First-principles data

compound, case, theory, remark, result
"HfO2:Sc (Pca2₁, 6.25% cation-site substitution, 1.56% of O sites vacant for charge balance)", "(001) film at -3% biaxial strain, one quasi-random Hf30Sc2O63 cell", r2SCAN+rVV10, -, mean Z* of Sc 3.91 e; mean Z* of Hf 5.19 e; mean Z* of O -2.59 e
"Hf0.5Zr0.5O2:(Sc,Ta) in the polar Pca2₁ phase, on 12.5% and 12.5% of cation sites respectively", "stress-free, one quasi-random Hf12Zr12Sc4Ta4O64 cell", r2SCAN+rVV10, -, mean Z* of Sc 4.03 e; mean Z* of Hf 5.27 e; mean Z* of Zr 5.36 e; mean Z* of Ta 6.26 e; mean Z* of O -2.64 e
"scandium and tungsten co-doped Hf0.5Zr0.5O2, monoclinic P21/c polymorph, 6.25% and 3.12% of cation sites respectively", "stress-free, one quasi-random Zr15Hf14Sc2WO64 cell", r2SCAN+rVV10, -, mean Z* of Sc 3.98 e; mean Z* of Hf 5.21 e; mean Z* of Zr 5.27 e; mean Z* of W 6.68 e; mean Z* of O -2.60 e
"ZrO2:(Sc,Nb) in the polar Pca2₁ phase, on 6.25% and 6.25% of cation sites respectively", "stress-free, one quasi-random Zr28Sc2Nb2O64 cell", r2SCAN+rVV10, -, mean Z* of Sc 4.07 e; mean Z* of Zr 5.39 e; mean Z* of Nb 6.25 e; mean Z* of O -2.68 e
tetragonal (P42/nmc) ZrO2 with Sc on 6.25% of the cation sites and compensating vacancies on 1.56% of the O sites, "clamped to the polar phase's (111) plane at -3% biaxial strain, in its own lowest orientation, one quasi-random Zr30Sc2O63 cell", r2SCAN+rVV10, "the tetragonal cell is distorted, and is tetragonal only on average", mean Z* of Sc 3.99 e; mean Z* of Zr 5.28 e; mean Z* of O -2.64 e
"Hf0.5Zr0.5O2:(Sc,Ta) in the polar Pca2₁ phase, on 3.12% and 3.12% of cation sites respectively", "stress-free, one quasi-random Hf15Zr15ScTaO64 cell", r2SCAN+rVV10, -, mean Z* of Sc 4.05 e; mean Z* of Hf 5.26 e; mean Z* of Zr 5.33 e; mean Z* of Ta 6.26 e; mean Z* of O -2.64 e
"monoclinic Hf0.5Zr0.5O2, space group P21/c, doped with scandium (6.25% of cation sites) and containing 1.56% compensating oxygen vacancies", "clamped to the polar phase's (111) plane at +3% biaxial strain, in its own lowest orientation, one quasi-random Hf15Zr15Sc2O63 cell", r2SCAN+rVV10, -, mean Z* of Sc 3.90 e; mean Z* of Hf 5.16 e; mean Z* of Zr 5.25 e; mean Z* of O -2.60 e